DFT results

Formula; Symmetry; Case; Method; Remark; Result
Ba4Hf3Se10; I4/mmm; -; PET-MAD-S 1.6 (machine-learned potential); -; "Hill-averaged shear modulus G_H 27.50 GPa; VRH Young's modulus 70.93 GPa; C11 113.5 GPa; C12 27.12 GPa; C13 30.68 GPa; C33 102.2 GPa"
PbGe3Se6; Pm; -; rev-vdW-DF2; doubtful: it relaxed to a cell whose proportions differ from the given one's by over 8%; N(E) within ~0.2 eV of E_F 0.443 states/eV per atom
ZrPo; P63/mmc; +1.5% [1-100] uniaxial strain; GGA-PBEsol; -; "N(E) within ~0.2 eV of E_F 0.336 states/eV per atom; strain energy 1.356 meV atom⁻¹; axial stress under uniaxial loading (tensile positive) 1.237 GPa"
NbWRu2Ni4Si10; C2; at 4.5 GPa; GGA-PBEsol; -; N(E) within ~0.4 eV of E_F 0.284 states/eV per atom